DFT results

compound & symmetry & method & lightness (L*) & a* coordinate in CIELAB color space & b* & C* \\
\hline
AlCrFe2 & Fm-3m, No. 225 & r2SCAN & 79 & 4 & -2 & 4 \\